First-principles data

When Mg on Si's site next to N on O's site in α-quartz SiO2 [P3221] (charge +1, C1 symmetry, local vibrational mode: the only one, mainly a stretch of O-N) is calculated with HSE06 at r²SCAN's lattice (remark: its lab check passed, but had no case like this), the harmonic frequency is 1569 1/cm. When the band of the bend of SiH bonded to B and two Si (mixed with the wag of BH2 bonded to two Si; the lower in wavenumber of 2 such; one mode per cell) at the reacting site after the step BH3(g) + H* → BH2* + H2(g) (at a surface Si atom) on Si(001)-2x1 with a chemisorbed H layer (cell area 2.4 nm²) is calculated with r²SCAN+rVV10 (remark: the product may have lower forms), the harmonic vibrational frequency is 562 1/cm and the harmonic frequency with H replaced by D is 402 1/cm.